rev-vdW-DF2 run on FeCl2 (space group C2/m), -3% biaxial strain in the (001) plane (remark: not the ground state) finished: longest center-to-vertex distance in the Cl coordination polyhedron = 2.432 Å, out-of-plane strain ε_⊥ for the (001) orientation = 2.051 %
PBEsol run on In3Au2AlSb6 (space group C222, orthorhombic) finished: cell volume per atom = 31.5 Å3/atom
LDA run on RbKH4N2 (space group Pm), -0.75% uniaxial strain along [100] finished: calculated minimum vertical band gap = 2.159 eV
PBEsol run on cubic CsPbF3 (space group Pm-3m, cubic) finished: calculated minimum vertical band gap = 2.619 eV